We ran r2SCAN on Al2Zn3 [#166] and found that its crystal density is 5.50 g/cc, its formation energy ΔEcp relative to the most competing phases is 28 meV/atom, its cohesive energy is 2.29 eV per atom and its N(EF) is 0.26 per eV per atom.
When L10 GaTi is calculated with r2SCAN, the crystal density is 6.33 g/cc, the formation energy ΔEcp relative to the most competing phases is -18 meV/atom, the cohesive energy is 4.29 eV per atom and the N(EF) is 0.61 per eV per atom.
When AlTaHfC [#187] is calculated with r2SCAN+rVV10, the crystal density is 10.92 g/cc, the formation energy ΔEcp relative to the most competing phases is 38 meV/atom, the cohesive energy is 7.32 eV per atom and the N(EF) is 0.32 per eV per atom.
Experiment gives Hf2La2O7 (Fd-3m) a density of 7.84 g/cm³ (pyrochlore). We ran r2SCAN on pyrochlore Hf2La2O7 [#227] and found that its crystal density is 7.93 g/cc, its formation energy ΔEcp relative to the most competing phases is -70 meV/atom and its cohesive energy is 7.53 eV per atom.
When Ir2YSi2 [#129] is calculated with r2SCAN, the crystal density is 10.61 g/cc, the formation energy ΔEcp relative to the most competing phases is 28 meV/atom, the cohesive energy is 6.69 eV per atom and the N(EF) is 0.44 per eV per atom.
When ScFeGe [P-62m] is calculated with r2SCAN, the crystal density is 5.87 g/cc, the formation energy ΔEcp relative to the most competing phases is 23 meV/atom, the cohesive energy is 4.76 eV per atom and the N(EF) is 0.24 per eV per atom.
As measured, Hf2S (P63/mmc) has a density of 11 g/cm³ (x-ray). When Hf2S [#194] is calculated with r2SCAN, the crystal density is 11.11 g/cc, the formation energy ΔEcp relative to the most competing phases is -44 meV/atom, the cohesive energy is 6.40 eV per atom and the N(EF) is 0.37 per eV per atom.
When Au3Pd7 [#12] is calculated with r2SCAN, the crystal density is 14.13 g/cc, the formation energy ΔEcp relative to the most competing phases is 3 meV/atom, the cohesive energy is 3.94 eV per atom and the N(EF) is 1.04 per eV per atom.
We ran r2SCAN on FeZr2 [#140] and found that its crystal density is 6.94 g/cc, its formation energy ΔEcp relative to the most competing phases is 112 meV/atom, its cohesive energy is 5.34 eV per atom and its N(EF) is 1.25 per eV per atom.
When Ga2Ca2Se2S3 [#164] is calculated with r2SCAN, the crystal density is 3.54 g/cc, the formation energy ΔEcp relative to the most competing phases is 29 meV/atom and the cohesive energy is 4.13 eV per atom.
When Sn2Ni4Sr [#140] is calculated with PBEsol, the crystal density is 7.99 g/cc, the formation energy ΔEcp relative to the most competing phases is -12 meV/atom and the N(EF) is 0.67 per eV per atom.
We ran r2SCAN on TaTc [Pm-3m] and found that its crystal density is 14.52 g/cc, its formation energy ΔEcp relative to the most competing phases is -181 meV/atom, its cohesive energy is 7.69 eV per atom and its N(EF) is 0.21 per eV per atom.
When MnFeGa [P63/mmc] is calculated with r2SCAN, the crystal density is 7.50 g/cc, the formation energy ΔEcp relative to the most competing phases is 72 meV/atom, the cohesive energy is 3.68 eV per atom and the N(EF) is 0.22 per eV per atom.
When HgCd2O3 [R-3m] is calculated with r2SCAN, the crystal density is 8.68 g/cc, the formation energy ΔEcp relative to the most competing phases is 7 meV/atom and the cohesive energy is 2.83 eV per atom.
As measured, Cu3ScSe3 (trigonal, Cu2Gd2/3Se2 type) has a density of 6.34 g/cm³ (X-ray). When Cu3ScSe3 [R-3] is calculated with r2SCAN, the crystal density is 6.07 g/cc, the formation energy ΔEcp relative to the most competing phases is 24 meV/atom and the cohesive energy is 4.11 eV per atom.
When Ta4FeGa [P4/mcc] is calculated with r2SCAN, the crystal density is 14.35 g/cc, the formation energy ΔEcp relative to the most competing phases is 25 meV/atom, the cohesive energy is 6.72 eV per atom and the N(EF) is 0.63 per eV per atom.
We ran r2SCAN on ZrGe2 [#63] and found that its crystal density is 7.17 g/cc, its formation energy ΔEcp relative to the most competing phases is -45 meV/atom, its cohesive energy is 5.10 eV per atom and its N(EF) is 0.26 per eV per atom.
In experiments on Co3C (Pnma), the density is 8.07 g/cm³ (X-ray density). We ran r2SCAN on Co3C [Pnma] and found that its crystal density is 8.69 g/cc, its formation energy ΔEcp relative to the most competing phases is 234 meV/atom, its cohesive energy is 5.21 eV per atom and its N(EF) is 0.82 per eV per atom.
When Hf3C2Sb [P63/mmc] is calculated with r2SCAN, the crystal density is 12.04 g/cc, the formation energy ΔEcp relative to the most competing phases is 4 meV/atom, the cohesive energy is 7.07 eV per atom and the N(EF) is 0.32 per eV per atom.
Measurements on C (P63/mmc) find a density of 3.52 g/cm³ (hexagonal diamond (lonsdaleite, 2H), theoretical density from lattice constants) and a cohesive energy of 7.37 eV per atom (graphite). When graphite (C) [#194] is calculated with r2SCAN+rVV10, the crystal density is 2.29 g/cc, the formation energy ΔEcp relative to the most competing phases is 0 meV/atom, the cohesive energy is 7.71 eV per atom and the N(EF) is 0.00 per eV per atom.
When Au2BaGeSe4 [#23] is calculated with r2SCAN+rVV10, the crystal density is 6.92 g/cc, the formation energy ΔEcp relative to the most competing phases is 9 meV/atom and the cohesive energy is 3.84 eV per atom.
When CsCl-type TcTi is calculated with r2SCAN, the crystal density is 8.20 g/cc, the formation energy ΔEcp relative to the most competing phases is -48 meV/atom, the cohesive energy is 6.00 eV per atom and the N(EF) is 0.79 per eV per atom.
We ran r2SCAN on TiHf2N3 [#139] and found that its crystal density is 11.21 g/cc, its formation energy ΔEcp relative to the most competing phases is 31 meV/atom, its cohesive energy is 7.19 eV per atom and its N(EF) is 0.34 per eV per atom.
Experiment gives YSi (Cmcm) a density of 4.53 g/cm³ (X-ray). We ran r2SCAN on CrB-type YSi and found that its crystal density is 4.47 g/cc, its formation energy ΔEcp relative to the most competing phases is -77 meV/atom, its cohesive energy is 5.29 eV per atom and its N(EF) is 0.48 per eV per atom.